Computed values

[harmonic free energies on RPBE//rev-vdW-DF2] layer of adsorbed Cl atoms on Si-terminated ZrSi₂(021) (c < a < b setting), 0.92 nm² surface supercell (remark: not checked against measurements; rough, and ignores reactions; a lower bound, as no denser layer was counted): thermodynamic equilibrium coverage (T = 200 °C, p = 10 Pa Cl₂) = 9.8 per nm², thermodynamic equilibrium coverage (T = 300 °C, p = 10 Pa Cl₂) = 9.8 per nm², thermodynamic equilibrium coverage (T = 400 °C, p = 10 Pa Cl₂) = 9.8 per nm²
[harmonic free energies on rev-vdW-DF2] adsorbed layer of atomic chlorine on MoSi₂(110) (tetragonal phase, Mo/Si-terminated), 1.25 nm² surface supercell (remark: not checked against measurements; rough, and ignores reactions): thermodynamic equilibrium coverage (T = 200 °C, p = 10 Pa Cl₂) = 9.6 per nm², thermodynamic equilibrium coverage (T = 300 °C, p = 10 Pa Cl₂) = 9.6 per nm², thermodynamic equilibrium coverage (T = 400 °C, p = 10 Pa Cl₂) = 9.6 per nm²
[harmonic free energies on optB88-vdW//rev-vdW-DF2] H adlayer on the mixed Al/Ru-terminated RuAl(110) surface, 1.01 nm² surface supercell (remark: not checked against measurements; rough, and ignores reactions): thermodynamic equilibrium coverage (T = 200 °C, p = 10 Pa H₂) = 7.9 per nm², thermodynamic equilibrium coverage (T = 300 °C, p = 10 Pa H₂) = 7.9 per nm², thermodynamic equilibrium coverage (T = 400 °C, p = 10 Pa H₂) = 0.0 per nm²
[harmonic free energies on r²SCAN+rVV10//rev-vdW-DF2] I/Pt(111) adlayer system with atomic I, 1.29 nm² surface supercell (remark: rough, and ignores reactions; a lower bound, as no denser layer was counted): thermodynamic equilibrium coverage (T = 200 °C, p = 10 Pa I2) = 7.0 per nm²
[harmonic free energies on RPBE//rev-vdW-DF2] an adlayer of atomic N on Si/Ti-terminated C54-TiSi2(131) (axes a < b < c), 1.11 nm² cell (remark: not checked against measurements; rough, and ignores reactions): thermodynamic equilibrium coverage (T = 200 °C, p = 10 Pa N₂) = 3.6 per nm², thermodynamic equilibrium coverage (T = 300 °C, p = 10 Pa N₂) = 3.6 per nm², thermodynamic equilibrium coverage (T = 400 °C, p = 10 Pa N₂) = 3.6 per nm²
[harmonic free energies on RPBE//rev-vdW-DF2] an adlayer of NO on Si-terminated HfSi(210) (axes b < c < a), 1.07 nm² cell (remark: not checked against measurements; rough, and ignores reactions): thermodynamic equilibrium coverage (T = 200 °C, p = 10 Pa NO) = 5.6 per nm², thermodynamic equilibrium coverage (T = 300 °C, p = 10 Pa NO) = 3.7 per nm², thermodynamic equilibrium coverage (T = 400 °C, p = 10 Pa NO) = 3.7 per nm²
[harmonic free energies on optB88-vdW//rev-vdW-DF2] H adlayer on the mixed Hf/N-terminated HfN(100) surface, 1.03 nm² surface supercell (remark: not checked against measurements; rough, and ignores reactions): thermodynamic equilibrium coverage (T = 200 °C, p = 10 Pa H₂) = 0.0 per nm², thermodynamic equilibrium coverage (T = 300 °C, p = 10 Pa H₂) = 0.0 per nm², thermodynamic equilibrium coverage (T = 400 °C, p = 10 Pa H₂) = 0.0 per nm²
[harmonic free energies on rev-vdW-DF2] an adlayer of atomic O on Sc/Si-terminated ScSi(010) (axes c < a < b), 1.16 nm² cell (remark: not checked against measurements; rough, and ignores reactions; a lower bound, as no denser layer was counted): thermodynamic equilibrium coverage (T = 200 °C, p = 10 Pa O₂) = 16.3 per nm², thermodynamic equilibrium coverage (T = 300 °C, p = 10 Pa O₂) = 16.3 per nm², thermodynamic equilibrium coverage (T = 400 °C, p = 10 Pa O₂) = 16.3 per nm²
[harmonic free energies on r²SCAN+rVV10//rev-vdW-DF2] NH₃/Cu(111), 0.9 nm² surface supercell (remark: rough, and ignores reactions): thermodynamic equilibrium coverage (T = 200 °C, p = 10 Pa NH₃) = 0.0 per nm², thermodynamic equilibrium coverage (T = 300 °C, p = 10 Pa NH₃) = 0.0 per nm², thermodynamic equilibrium coverage (T = 400 °C, p = 10 Pa NH₃) = 0.0 per nm²
[harmonic free energies on r²SCAN+rVV10//rev-vdW-DF2] H/Mo₅Si₃(110) adlayer system with atomic H on the Si termination, 1.01 nm² surface supercell (remark: not checked against measurements; rough, and ignores reactions): thermodynamic equilibrium coverage (T = 200 °C, p = 10 Pa H₂) = 1.0 per nm², thermodynamic equilibrium coverage (T = 300 °C, p = 10 Pa H₂) = 0.0 per nm², thermodynamic equilibrium coverage (T = 400 °C, p = 10 Pa H₂) = 0.0 per nm²
[harmonic free energies on RPBE//rev-vdW-DF2] overlayer of PF₃ on Si-terminated MnP-type RhSi(011) (axes b < a < c), 1.58 nm² surface supercell (remark: not checked against measurements; rough, and ignores reactions): thermodynamic equilibrium coverage (T = 200 °C, p = 10 Pa PF₃) = 0.0 per nm², thermodynamic equilibrium coverage (T = 300 °C, p = 10 Pa PF₃) = 0.0 per nm², thermodynamic equilibrium coverage (T = 400 °C, p = 10 Pa PF₃) = 0.0 per nm²
[harmonic free energies on optB88-vdW//rev-vdW-DF2] N/Ru(0001) adlayer system with atomic N, 1.02 nm² surface supercell (remark: rough, and ignores reactions): thermodynamic equilibrium coverage (T = 200 °C, p = 10 Pa N₂) = 3.9 per nm², thermodynamic equilibrium coverage (T = 300 °C, p = 10 Pa N₂) = 3.9 per nm², thermodynamic equilibrium coverage (T = 400 °C, p = 10 Pa N₂) = 3.9 per nm²
[harmonic free energies on optB88-vdW//rev-vdW-DF2] NH₃ on Ti₅Si₃(0001) with mixed Si/Ti termination, 1.44 nm² surface supercell (remark: not checked against measurements; rough, and ignores reactions): thermodynamic equilibrium coverage (T = 200 °C, p = 10 Pa NH₃) = 0.7 per nm², thermodynamic equilibrium coverage (T = 300 °C, p = 10 Pa NH₃) = 0.0 per nm², thermodynamic equilibrium coverage (T = 400 °C, p = 10 Pa NH₃) = 0.0 per nm²
[harmonic free energies on rev-vdW-DF2] I adlayer on the mixed Co/Si-terminated CoSi₂(110) surface, 1.21 nm² surface supercell (remark: not checked against measurements; rough, and ignores reactions): thermodynamic equilibrium coverage (T = 400 °C, p = 10 Pa I2) = 5.8 per nm²
[harmonic free energies on rev-vdW-DF2] adlayer of NH₃ on the Al termination of Al₃Ti(110), 1.4 nm² surface supercell (remark: not checked against measurements; rough, and ignores reactions): thermodynamic equilibrium coverage (T = 200 °C, p = 10 Pa NH₃) = 0.0 per nm², thermodynamic equilibrium coverage (T = 300 °C, p = 10 Pa NH₃) = 0.0 per nm², thermodynamic equilibrium coverage (T = 400 °C, p = 10 Pa NH₃) = 0.0 per nm²